Computed values

the aqueous cleavage of the Hf-O bond of Hf(OH)3-OHf(OH)3 (a cluster model of HfO2) by F⁻ (1 further explicit water, etchant at 1 mol/L, a path on which the metal first binds the new group) was studied in ωB97M-V/SMD//B3LYP-D4 (remark: this method missed its lab check; the metal has fewer neighbors than in many solids, so may react far more easily than its film; the metal may hold too few waters; with so few waters the separated reactants lie too high, so the etchant seems too reactive; ωB97M-V's barriers on metals are below measured ones; forms with a further bridge, which can be much lower, were left out), where its in vacuo electronic energy contribution to the free energy of activation at 25 °C equals 57.7 kJ mol⁻¹, its continuum solvation contribution to the Gibbs energy of activation at 25 °C equals 4.8 kJ mol⁻¹, its zero-point correction to the Gibbs free energy barrier at 25 °C equals -1.2 kJ mol⁻¹, its finite-temperature enthalpy correction to the Gibbs free energy barrier (without ZPVE) at 25 °C equals -2.9 kJ mol⁻¹ and its contribution of the entropy of activation to ΔG‡ at 25 °C (−TΔS‡) equals 5.7 kJ mol⁻¹. Within ωB97M-V/SMD//B3LYP-D4, the aqueous oxidation of the Si-Si bond of Si(OSiH3)(SiH3)(OH)-SiH3 (a cluster model of silicon with oxygen) by H2O2 (3 further explicit waters, etchant at 1 mol/L, multistep oxidation) (remark: this method missed its lab check) is found to have an in vacuo electronic energy contribution to the free energy of activation at 25 °C of 6.1 kJ mol⁻¹, a continuum solvation contribution to the Gibbs energy of activation at 25 °C of 28.9 kJ mol⁻¹, a zero-point correction to the Gibbs free energy barrier at 25 °C of 3.5 kJ mol⁻¹, a finite-temperature enthalpy correction to the Gibbs free energy barrier (without ZPVE) at 25 °C of -2.4 kJ mol⁻¹ and a contribution of the entropy of activation to ΔG‡ at 25 °C (−TΔS‡) of 60.0 kJ mol⁻¹. aqueous-phase Al–O bond scission in the Al2O3 cluster model Al(OH)2(H2O)-OAl(OH)2(H2O) by HO2⁻ without O–O cleavage in the anion (with 3 extra explicit water molecules and 1 M etchant, route where the new group first attaches to the metal) was studied in ωB97M-V/SMD//B3LYP-D4 (remark: this method missed its lab check; the metal has fewer neighbors than in many solids, so may react far more easily than its film; the metal may hold too few waters; ωB97M-V's barriers on metals are below measured ones; forms with a further bridge, which can be much lower, were left out), where its in vacuo electronic energy contribution to the free energy of activation at 25 °C equals 39.1 kJ mol⁻¹, its continuum solvation contribution to the Gibbs energy of activation at 25 °C equals 8.8 kJ mol⁻¹, its zero-point correction to the Gibbs free energy barrier at 25 °C equals -2.3 kJ mol⁻¹, its finite-temperature enthalpy correction to the Gibbs free energy barrier (without ZPVE) at 25 °C equals -2.7 kJ mol⁻¹ and its contribution of the entropy of activation to ΔG‡ at 25 °C (−TΔS‡) equals 6.3 kJ mol⁻¹. the breaking of the Nb-O bond in a cluster model of Nb2O5, NbO(OH)2-ONbO(OH)2, on reaction with H3PO4 in the aqueous phase (with 3 extra explicit water molecules and 1 M etchant, route where the new group first attaches to the metal) was studied in ωB97M-V/SMD//B3LYP-D4 (remark: this method missed its lab check; rough, as its top isn't a saddle; the metal has fewer neighbors than in many solids, so may react far more easily than its film; the metal may hold too few waters; ωB97M-V's barriers on metals are below measured ones; forms with a further bridge, which can be much lower, were left out), where its in vacuo electronic energy contribution to the free energy of activation at 25 °C equals 28.3 kJ mol⁻¹, its continuum solvation contribution to the Gibbs energy of activation at 25 °C equals 17.0 kJ mol⁻¹, its zero-point correction to the Gibbs free energy barrier at 25 °C equals -4.0 kJ mol⁻¹, its finite-temperature enthalpy correction to the Gibbs free energy barrier (without ZPVE) at 25 °C equals -0.5 kJ mol⁻¹ and its contribution of the entropy of activation to ΔG‡ at 25 °C (−TΔS‡) equals 1.1 kJ mol⁻¹. the breaking of the Si-Ge bond in a cluster model of SiGe, SiH2(GeH3)-GeH3, on reaction with NH3 in the aqueous phase (3 extra explicit H2O, [etchant] = 1 M, direct route, no adduct) was studied in ωB97M-V/SMD//B3LYP-D4 (remark: this method missed its lab check; ωB97M-V's barriers for Ge and SiGe are far above those from measured etch rates), where its in vacuo electronic energy contribution to the free energy of activation at 25 °C equals 90.4 kJ mol⁻¹, its continuum solvation contribution to the Gibbs energy of activation at 25 °C equals -7.0 kJ mol⁻¹, its zero-point correction to the Gibbs free energy barrier at 25 °C equals -9.6 kJ mol⁻¹, its finite-temperature enthalpy correction to the Gibbs free energy barrier (without ZPVE) at 25 °C equals 0.8 kJ mol⁻¹ and its contribution of the entropy of activation to ΔG‡ at 25 °C (−TΔS‡) equals 50.3 kJ mol⁻¹. the aqueous cleavage of the Al-O bond of Al(OH)2(H2O)-OSi(OH)3 (a cluster model of a silicate of Al) by water (hydrolytic cleavage in neat water with 3 additional explicit waters) was studied in ωB97M-V/SMD//B3LYP-D4 (remark: this method missed its lab check; the metal has fewer neighbors than in many solids, so may react far more easily than its film; the metal may hold too few waters; ωB97M-V's barriers on metals are below measured ones; forms with a further bridge, which can be much lower, were left out), where its in vacuo electronic energy contribution to the free energy of activation at 25 °C equals 49.2 kJ mol⁻¹, its continuum solvation contribution to the Gibbs energy of activation at 25 °C equals -4.8 kJ mol⁻¹, its zero-point correction to the Gibbs free energy barrier at 25 °C equals -4.4 kJ mol⁻¹, its finite-temperature enthalpy correction to the Gibbs free energy barrier (without ZPVE) at 25 °C equals -1.2 kJ mol⁻¹ and its contribution of the entropy of activation to ΔG‡ at 25 °C (−TΔS‡) equals 1.9 kJ mol⁻¹. Within ωB97M-V/SMD//B3LYP-D4, the scission of the Si-N bond of Si(OH)3-NH2 (a Si3N4 model cluster) by OH⁻ in aqueous solution (3 additional explicit water molecules, 1 M etchant, associative mechanism) (remark: this method missed its lab check; ωB97M-V's Si-N barriers are far below those from measured etch rates) is found to have an in vacuo electronic energy contribution to the free energy of activation at 25 °C of 76.9 kJ mol⁻¹, a continuum solvation contribution to the Gibbs energy of activation at 25 °C of -19.9 kJ mol⁻¹, a zero-point correction to the Gibbs free energy barrier at 25 °C of -8.2 kJ mol⁻¹, a finite-temperature enthalpy correction to the Gibbs free energy barrier (without ZPVE) at 25 °C of 1.3 kJ mol⁻¹ and a contribution of the entropy of activation to ΔG‡ at 25 °C (−TΔS‡) of -3.4 kJ mol⁻¹. Within ωB97M-V/SMD//B3LYP-D4, the aqueous cleavage of the Ge-Si bond of Ge(SiH3)F2-SiH3 (a cluster model of SiGe) by HF (3 further explicit waters, etchant at 1 mol/L, direct path with no adduct) (remark: this method missed its lab check; ωB97M-V's barriers for Ge and SiGe are far above those from measured etch rates) is found to have an in vacuo electronic energy contribution to the free energy of activation at 25 °C of 149.3 kJ mol⁻¹, a continuum solvation contribution to the Gibbs energy of activation at 25 °C of -34.0 kJ mol⁻¹, a zero-point correction to the Gibbs free energy barrier at 25 °C of -4.3 kJ mol⁻¹, a finite-temperature enthalpy correction to the Gibbs free energy barrier (without ZPVE) at 25 °C of 2.0 kJ mol⁻¹ and a contribution of the entropy of activation to ΔG‡ at 25 °C (−TΔS‡) of 48.1 kJ mol⁻¹.